{"formula": "TlBiO3", "sg": "Pm-3m", "xc": "PET-OMat-S (machine-learned potential)", "Voigt–Reuss–Hill shear modulus [GPa]": 50.33, "VRH Young's modulus [GPa]": 128.4, "elastic modulus C11 [GPa]": 191.5, "elastic modulus C12 [GPa]": 47.55, "elastic modulus C44 [GPa]": 39.47, "Poisson's ratio (Voigt–Reuss–Hill average)": 0.276}
{"formula": "Ti4TaC5", "sg": "R-3m", "xc": "GFN1-xTB (tight binding)", "Voigt–Reuss–Hill shear modulus [GPa]": 162.2, "VRH Young's modulus [GPa]": 404.7, "elastic modulus C11 [GPa]": 490.7, "elastic modulus C12 [GPa]": 160.2, "elastic modulus C13 [GPa]": 164.1, "elastic modulus C33 [GPa]": 443.7}